- [Cd(H₃SiO₄)(H₂O)₅]⁺ cation in water, octahedral, singlet, ligand bound by 1 O, protonated at O ×3; ligand, in any protonation state: silicate: ωB97M-V/SMD//B3LYP-D4 with no outer waters Cd IAO atomic charge 1.59 e, IAO-derived net charge of bound H₃SiO₄ -0.77 e, average intrinsic atomic orbital (IAO) charge per coordinated water molecule 0.04 e, highest IAO charge on any H atom 0.431 e
- aqueous [Cd(C₂O₄)(H₂O)₄] complex, octahedral, singlet, ligand bound by 2 carboxyl O; ligand, in any protonation state: oxalate: ωB97M-V/SMD//B3LYP-D4 with no outer waters Cd IAO atomic charge 1.59 e, intrinsic atomic orbital charge on the oxalate ligand -1.83 e, average intrinsic atomic orbital (IAO) charge per coordinated water molecule 0.06 e, highest IAO charge on any H atom 0.432 e